Calculated properties

HSE06 predicts that the (Ca_Ga–Cd_Ga) defect complex in wurtzite GaN (#186) (charge -1, spin 1/2, about Cs symmetry, nucleus: Ga with 4 N at 1.90 to 1.94 Å, 1.9 Å from the atom with the most spin, mean of 2 alike) (remark: the isotropic part lacks core polarization) has a principal ⁶⁹Ga hyperfine value (smallest in size) of -91.5 MHz, a principal ⁶⁹Ga hyperfine value (middle in size) of -93.7 MHz and a principal ⁶⁹Ga hyperfine value (largest in size) of -96.1 MHz.